DFT results

GaAlS2Se (Cm) by HSE12 → lowest ω$_{opt}$(Γ) (< 0 if imaginary) 90.65 cm^-1